Crystal  Symmetry  System  Theory  Remark  Result
ThFe2Ge2  I4/mmm, No. 139  silicon dopant on a germanium site (Si_Ge), substituted fraction x = 1/10  OFR2  doubtful: it includes the strain energy of another functional's geometry  substitution energy -0.52 eV
Sc3AsTe  P21/m, No. 11  -  PBEsol  -  density of states within about 0.2 eV of the Fermi level 0.842 states/eV per atom; shear modulus (Hill average) 40.85 GPa; Young's modulus (Hill average) 104.2 GPa; Poisson's ratio (Hill average) 0.276; longitudinal speed of sound in a polycrystal 5.069 km/s; transverse speed of sound in a polycrystal 2.821 km/s
SrCaNiZn  R3m, No. 160  neutral zinc vacancy defect (Vac_Zn), 28 atoms/cell  PBEsol  -  density of states within about 0.4 eV of the Fermi level 0.670 states/eV per atom
ordered HfSe0.25S0.75Te  Cm, No. 8  -  PET-MAD-S 1.6 (machine-learned potential)  doubtful: it includes the strain energy of another functional's geometry  energy of formation -1.37 eV/atom
W2MoSe2Te4  P-6m2  Fe substituting for Mo, 1 in 4  TM  doubtful: it includes the strain energy of another functional's geometry  substitution energy 2.49 eV
Sr4BiBr5  C2/m, No. 12  (010)-oriented surface, d_slab = 9.2 Å  HSE06  -  theoretical smallest direct gap 1.479 eV
wurtz-kesterite Ag2ZnSiS4  -  copper dopant on a zinc site (Cu_Zn), substituted fraction x = 1/4  r2SCAN  -  substitution energy 1.67 eV
CoZnO2  Pc, No. 7  neutral cobalt-on-zinc antisite (Co_Zn), vs. pure elements, 32 atoms/cell  PBEsol  -  defect formation energy 1.70 eV
Be2Ru  P63/mmc, No. 194  (10-10)-oriented surface, d_slab = 3.7 Å  HSE06  doubtful: it includes the strain energy of another functional's geometry  surface energy 3.08 J/m2
Ag2HgGeS2Se2  Fmm2, No. 42  (110)-oriented surface, d_slab = 8.6 Å  PBEsol  -  surface energy 0.48 J/m2
Zr2VCo3  P63/mmc, No. 194  (10-10)-oriented surface, d_slab = 4.3 Å  r2SCAN  doubtful  work function 3.36 eV
Ca4GeTe5  I4/mmm, No. 139  -  r2SCAN  doubtful: the k-mesh, or the interpolation on it, may be too coarse  onset of strong absorption (10 per μm) 1.672 eV; reflectance at 589 nm 24.18 %; refractive index at 589 nm 1.923; extinction coefficient at 589 nm 1.265